Compound; Space group; Method; Result
CdZn₃O₄; No. 166; MACE-MPA-0 (machine-learned potential); formation energy per atom -1.34 eV/atom
AlInB₆N₆P₂; No. 5; r2SCAN+D3(BJ); "density 1.633 g cm⁻³; average nearest-neighbor distance ⟨dNN⟩ 1.550 Å; lattice parameter a 8.186 Å; lattice parameter b 18.56 Å; c-axis length 4.981 Å; cell angle beta (conventional cell) 108.6 deg"